DFT-PBEsol run on tetragonal NbMo₃Al₄ (I4mm) finished: E_f = -0.20 eV/atom
MS2 run on orthorhombic In₃Al₂B₃P₈ (P222) finished: E_f = -0.16 eV/atom
DFT (LDA) run on orthorhombic Cs₃RbIr₂Cl₂Br₁₀ (Pmm2) (remark: doubtful: it includes the strain energy of another functional's geometry) finished: E_f = -1.38 eV/atom
MACE-MPA-0 (machine-learned potential) run on orthorhombic SnO₂ (Pnma) finished: E_f = -1.74 eV/atom; vs experiment: SnO2 (P42/mnm): formation enthalpy -138.1 kcal/mol (291 K)
HSE06+D3(BJ) run on monoclinic TaSn₂S₆ (C2/m) (remark: doubtful: it includes the strain energy of another functional's geometry) finished: E_f = -0.76 eV/atom
r2SCAN+D3(BJ) run on CuC4NH3I (P-1), sheet, 1 layer finished: E_f = -0.08 eV/atom
N12 run on wolframite-type GaTaO₄ (P2/c) (remark: doubtful: it includes the strain energy of another functional's geometry) finished: E_f = -2.44 eV/atom
DFT (LDA) run on trigonal BaIrPtO₆ (P312) (remark: doubtful: it includes the strain energy of another functional's geometry) finished: E_f = -1.58 eV/atom
DFT-HSE06 run on tetragonal Zn₃SSe₂ (I4̄m2) finished: E_f = -0.90 eV/atom
MACE-MPA-0+D3(BJ) (machine-learned potential) run on monoclinic ScBiSb₂Se₆ (Cm) finished: E_f = -0.68 eV/atom
PET-OMAD-S (machine-learned potential) run on tetragonal Mg₃AuAg₂ (P4/mmm) finished: E_f = -0.36 eV/atom
DFT (LDA) run on monoclinic Zr₄NiPtGe₂Si₂ (Cm) (remark: doubtful: it includes the strain energy of another functional's geometry) finished: E_f = -0.99 eV/atom